Computed values

| formula | symmetry | case | method | remark | result |
|---|---|---|---|---|---|
| BaAgZn2Ga | Imm2 | at 1 GPa | r2SCAN | - | lowest optical phonon at the zone centre (negative if imaginary) 41.40 cm⁻¹ |
| CdAs2 (cadmium diarsenide) | I4122, no. 98 | - | LDA | - | volume 24.1 Å³/atom |
| TaCu2In intermetallic | Fm-3m, no. 225 | (110) biaxial strain, ε_∥ = +3%, ε_⊥ = 0 | r2SCAN+SOC | - | density of states within about 0.2 eV of the Fermi level 0.458 states/eV per atom; mean Fermi velocity 3.357 10⁵ m/s |
| Pd2AgZn intermetallic | Fm-3m, no. 225 | at a pressure of 12 GPa | BEEF-vdW | without LO-TO splitting | highest zone-center phonon 214 cm-1 |
| TaAu2 intermetallic | P21/m, no. 11 | - | r2SCAN | - | volume 17.3 Å³/atom |
| Hg3SeTe5Zn3 | P3m1, no. 156 | - | PET-MAD-S 1.6 (machine-learned potential) | - | formation energy -0.39 eV/atom |
| indium aluminum nitride InAl2N3 | P3m1, no. 156 | - | DD-PBE0 | - | calculated band gap 2.44 eV |
| GeP3Ta4 | C2, no. 5 | - | PBEsol | doubtful: the cell and its end members may not have kept one structure | energy of mixing from TaGe and TaP in the I41md structure 11.80 meV/atom |
| barium strontium tin sulfide BaSrSn2S6 | Amm2, no. 38 | - | LDA | - | calculated band gap 0.00 eV |
| Y6Zn2AlIn3 | I4mm | - | PBEsol | - | density of states within about 0.4 eV of the Fermi level 0.608 states/eV per atom; shear modulus (Hill average) 37.03 GPa; Young's modulus (Hill average) 93.82 GPa; highest zone-centre vibration of the computed cell 231.7 cm⁻¹; energy of mixing from Y3ZnAl2 and Y3ZnIn2 in the P4/mmm structure 5.403 meV/atom; Poisson's ratio (Hill average) 0.267 |
| CrGeS2 | R-3m, no. 166 | in the unit cell of CrSnS2 | PBEsol | - | density of states within about 0.2 eV of the Fermi level 0.624 states/eV per atom; mean Fermi velocity 3.245 10⁵ m/s; spin polarisation near the Fermi level 77.88 %; largest spin moment on one atom 2.589 μB |
| ClF6K | R-3, no. 148 | - | MGGAC | - | calculated band gap 3.66 eV |
| Ge4S2SeTe | P4mm, no. 99 | - | LAK | - | volume 25.1 Å³/atom |
| CuIn2PSe2 | I-4m2 | - | r2SCAN+D3(BJ)-ATM | doubtful: the gap is so narrow that the bands may be crossed or inverted | calculated band gap 0.14 eV |
| F8OW2 | C2/m, no. 12 | - | rVV10 | - | lowest optical phonon at the zone centre (negative if imaginary) 33.96 cm⁻¹ |
| Li2Ga2Se3Te | C2 | -2% biaxial strain in the (010) plane | PBEsol | - | energy relative to the unstrained cell 3.315 meV/atom; mean in-plane stress, positive in tension -1.108 GPa |